Calculations on AlB2-type vanadium diboride with AM05 yield a magnetic moment of 0.00 μB/atom.
Calculations on perovskite gadolinium scandium oxide with r²SCAN0 (remark: in its own antiferromagnetic order) yield a magnetic moment of 0.00 μB/atom.
With optB86b-vdW, we obtain for CeB6 (Pm-3m) a magnetic moment of 0.11 μB/atom.
Calculations on C15 Co2Ta (Fd-3m) with r²SCAN yield a magnetic moment of 1.04 μB/atom.
With MS2, we obtain for L21 MnRu2Si (remark: in its own antiferromagnetic order) a magnetic moment of 0.00 μB/atom.
With r²SCAN+D4, we obtain for CdEuGeSe4 (Ama2) (remark: in its own antiferromagnetic order) a magnetic moment of 0.00 μB/atom.
With SCAN, we obtain for Tl-2212 (TBCCO-2212) (remark: in its own antiferromagnetic order) a magnetic moment of 0.00 μB/atom.
Calculations on orthorhombic CuGeO3 (Pmma) with PBE+D3 (remark: in its own antiferromagnetic order) yield a magnetic moment of 0.00 μB/atom.